First-principles data

| Crystal | Space group | Case | Theory | Remark | Result | expt. |
|---|---|---|---|---|---|---|
| Cu3AsTe4 | I-42m, No. 121 | -2% uniaxial strain along [100] | GGA-PBEsol | metallic, and in good metals electrons carry most of the heat; the lattice part leaves out scattering by electrons, so may be too high | lowest optical phonon at the zone centre (negative if imaginary) 52.91 cm⁻¹; mean lattice thermal conductivity at 300 K 5.792 W/(m K); lattice thermal conductivity across the c axis at 300 K 6.162 W/(m K); lattice thermal conductivity along the c axis at 300 K 5.050 W/(m K); mean lattice thermal conductivity at 300 K with a single isotope of each element 5.894 W/(m K) | unstrained Cu3AsTe4 (phase not stated): thermal conductivity = 5.9 W/(m K) (300 K) |
| AlB4N5 | Imm2 | - | GFN1-xTB (tight binding) | without LO-TO splitting | highest zone-center phonon 1049 cm-1 | - |
| Rh3Si | I4/mcm, No. 140 | - | GGA-PBEsol | - | resistivity at 300 K 51 μΩ cm | - |
| YGeS | P4/nmm, No. 129 | - | r²SCAN | - | bulk modulus 87 GPa | - |
| BaSrBi2O2S3 | Cm, No. 8 | - | HSE06 | - | lowest optical phonon at the zone centre (negative if imaginary) 37.80 cm⁻¹ | - |
| CuAu-I Ga0.5Al0.5As | - | - | DD-PBE0 | - | calculated smallest direct gap 1.574 eV | - |
| Mg2ZrS2O2 | Cm, No. 8 | - | r2SCAN+D3(BJ)-ATM | doubtful: it includes the strain energy of another functional's geometry | formation energy -2.4 eV/atom | - |
| ordered LiMg0.5Zn0.5Bi | P-4m2, No. 115 | - | r²SCAN | without LO-TO splitting | highest zone-center phonon 330 cm-1 | - |
| Sc4In3N7 | R3m, No. 160 | -4.5% uniaxial strain along [0001] | r²SCAN | - | energy relative to the unstrained cell 27.18 meV/atom; uniaxial stress, positive in tension -15.93 GPa | - |
| GaAl2PAs2 | I-4m2, No. 119 | - | LDA | - | lowest optical phonon at the zone centre (negative if imaginary) 80.86 cm⁻¹ | - |
| Ti5Al | Cmmm, No. 65 | - | GGA-PBEsol | - | lowest optical phonon at the zone centre (negative if imaginary) 162.6 cm⁻¹ | - |
| w-BN | P63mc | +0.5% biaxial strain in the (11-20) plane | GGA-PBEsol | - | calculated band gap 4.9 eV | unstrained BN (h-BN, P63/mmc): band gap = 6.1 eV |
| SrMg2S3 | P-3m1, No. 164 | - | GGA-PBEsol | - | electron effective mass 0.45 m_e | - |
| tetradymite (Bi2Te2S) | - | -3% uniaxial strain along [11-20] | LDA | without LO-TO splitting | highest zone-center phonon 202 cm-1 | - |
| ordered In0.8Al0.2N | I-4m2, No. 119 | - | PET-OMAD-S (machine-learned potential) | - | formation energy -0.3 eV/atom | - |
| CuAuGa2S4 | I-4, No. 82 | - | M06-2X | - | calculated band gap 4.7 eV | - |
| Mg2PtO4 | Cmmm, No. 65 | - | GGA-PBEsol | doubtful | electron effective mass 0.75 m_e | - |
| YPt3Ga4 | P4/mmm, No. 123 | - | HSE06 | - | formation energy -0.9 eV/atom | - |
| Lu3AsS2 | P-3m1, No. 164 | - | r²SCAN | - | resistivity from phonons at 300 K (in the basal plane) 25.63 μΩ cm; resistivity from phonons at 300 K (along c) 27.33 μΩ cm; electron-phonon coupling constant λ 0.530; electrons' mean free path at 300 K 5.914 nm | - |
| Al5B2P2Sb5 | R3m, No. 160 | - | GGA-PBEsol | - | volume 24 Å³/atom | - |
| Au2InO4 | I41/a, No. 88 | - | r²SCAN | - | density of states within about 0.4 eV of the Fermi level 0.472 states/eV per atom | - |
| AuInSb2 | P4mm, No. 99 | - | GGA-PBEsol | - | density of states within about 0.2 eV of the Fermi level 0.474 states/eV per atom | - |
| CuAl2-type FeGe2 | - | -2.4% uniaxial strain along [001] | HSE06 | doubtful | energy relative to the unstrained cell 4.930 meV/atom; uniaxial stress, positive in tension -4.482 GPa | - |
| Mo3S3Se2Te | Cm, No. 8 | +0.75% biaxial strain in the (001) plane | rev-vdW-DF2 | - | calculated smallest direct gap 1.195 eV | - |
| Ba4P2O | Cmce, No. 64 | -0.5% biaxial strain in the (001) plane | GGA-PBEsol | without LO-TO splitting | highest zone-center phonon 386 cm-1 | - |
| Cs2YSbTe4 | P2/m, No. 10 | - | r²SCAN | - | formation energy -1.1 eV/atom | - |
| Sb2AsP9 | P1, No. 1 | - | rVV10 | - | volume 22 Å³/atom | - |
| K2PbSnP2 | P3m1, No. 156 | - | GGA-PBEsol | - | formation energy -0.3 eV/atom | - |
| AlB3N3P | R3m, No. 160 | - | MACE-MPA-0 (machine-learned potential) | - | volume 8 Å³/atom | - |
| ordered SrCd2Al0.5In0.5Si | C2, No. 5 | - | r²SCAN | - | lattice constant a 6.356 Å; lattice constant b 11.86 Å; lattice constant c 6.342 Å; density 5.720 g/cm³; mean distance to the nearest neighbour 2.814 Å; β of the conventional cell 92.29 ° | - |
| spinel ZnGa2O4 | Fd-3m, No. 227 | -1.5% uniaxial strain along [110] | GFN1-xTB (tight binding) | - | volume 12 Å³/atom | - |
| In2GaN3 | P-3m1 | -0.75% uniaxial strain along [0001] | GFN1-xTB (tight binding) | - | volume 13 Å³/atom | - |